Computed values

[phonons at Γ and the response to a field (r2SCAN)] monoclinic Al2 Cu2 Se3 Te1 (C2, No. 5): εs (AMSET input) = 9.3, effective polar optical phonon energy = 39 meV
[r2SCAN, from the optical spectrum] rhombohedral Ti1 W4 (R-3m, No. 166): Drude plasma energy ħω_p = 5.30 eV
[strained cells' stresses (r2SCAN)] chalcopyrite MgSnP₂, temperature: 900, bands: hse06, carriers: electrons, doping: 19: longitudinal modulus M passed to AMSET = 102 GPa
[the Bethe-Salpeter equation for an X-ray absorption spectrum (on r2SCAN's bands)] monoclinic Cl1 H1 O1 Pb1 (C2/m, No. 12): Cl K-edge XANES first-peak cross section (BSE) = 0.21 Mb
[r²SCAN] orthorhombic MgSiN₂ (Pna2₁, No. 33), temperature: 300: lattice thermal conductivity along the c axis at room temperature (BTE, r2SCAN) = 58.83 W m-1 K-1; vs measured: thermal conductivity = 23 W/(m K) (ceramic, 300 K)
[r²SCAN] MgPt7Ge2 (I4/mmm): γ_min for Γ-point modes with ω > 50 cm⁻¹ = 2.04, mode Grüneisen parameter of the highest-frequency zone-center phonon = 2.25, dω/dP of the highest-frequency Γ-point mode = 2.92 cm⁻¹ per GPa, highest zone-centre vibrational wavenumber excluding the longitudinal-optical (LO) shift = 260 cm⁻¹, pressure-induced shift rate of the highest-frequency Raman peak = 2.58 cm⁻¹ per GPa, hydrostatic bulk modulus = 200 GPa
[first-order quasi-harmonic phonons in HSE06 (with r2SCAN's k-mesh correction)] cubic Hf3 Mg1 N4 (Pm-3m, No. 221): HSE06 volume at room temperature including vibrational effects = 11.36 Å^3/atom, fraction of the positive contribution to thermal expansion canceled by modes with negative Grüneisen parameters at room temperature (HSE06) = 0.00 %
[r²SCAN] Sr2InAl3 (Cm): root mean square Fermi velocity = 5.63 10⁵ m/s, ħω_p,a = 2.16 eV, unscreened plasma frequency along b = 3.09 eV, plasma frequency for light polarized along c = 1.93 eV
[r²SCAN] hexagonal Cs1 Dy1 S2 (P6₃/mmc, No. 194): E_f = -2.15 eV/atom
[HSE] cubic Ca1 Fe3 O12 Ti4 (Im-3, No. 204) (remark: the magnetic order is undecided): magnetic moment per atom = 0.00 Bohr magnetons per atom
[HSE06, without spin-orbit coupling] CaAl2O4 (Fd-3m): computed energy gap of the photodiode's absorbing layer = 5.95 eV
[Boltzmann equation in r2SCAN] wakefieldite (YVO₄): r2SCAN BTE coherent share of κ_lat at 600 K = 13.65 %, anisotropy factor κ_lat(max)/κ_lat(min) at T = 600 K from the BTE with the r2SCAN meta-GGA = 1.38, minimum principal component of κph(600 K) from the BTE at the r²SCAN level = 3.97 W m-1 K-1, mean fractional phonon linewidth at T = 600 K from r²SCAN Boltzmann transport calculations = 4.21 %, Tr(κL)/3 (r2SCAN, T = 600 K) = 4.48 W m-1 K-1